formula; space group; functional; average Tl-site bond length (6 nearest neighbors) [angstrom]
Tl2BiO5; C2/c; r²SCAN; 2.327
Tl5HF4; C2/m; r²SCAN; 2.763
TlSiTe3; C2/m; r²SCAN+D3(BJ); 3.098